First-principles data

* MgCuSn2As4 in I-4: r2SCAN+rVV10 atomic volume 25 Å3/atom
* NaNpMoO6 in P-31c: r²SCAN atomic volume 14 Å3/atom